DFT results

[ωB97M-V//r²SCAN+rVV10] amorphous SiO2 with 4.1 OH per nm², tetrakis(dimethylamido)titanium adsorbed, 1.45 nm² cell (remark: not checked against measurements; one patch of a glass that a learned potential made; the slab has a lower form): E_ads of the molecule (negative = bound) = -1.20 eV
[r²SCAN] amorphous InGaZnO4 with a low mass density of 4.75 g cm⁻³, In atom (bonded to 5 O; 3.41 Å from the defect) at an O vacancy holding one H (charge +1; as H on metal; the missing O was bonded to 2 Ga and 1 Zn; nearest metals Zn at 2.0 Å, Ga at 2.5 Å, Ga at 3.3 Å, In at 3.6 Å and In at 3.7 Å) (remark: not checked against measurements; a learned potential made the glass; includes a lasting rearrangement of the glass; without the cell's charged background, about 0.2 eV higher per unit of positive charge; with the core hole its sign may differ): initial-state contribution to the In 1s binding energy shift from the average over In atoms in the defect-free film = -0.29 eV, initial-state chemical shift of the In 1s XPS binding energy from the same atom's defect-free value = -0.20 eV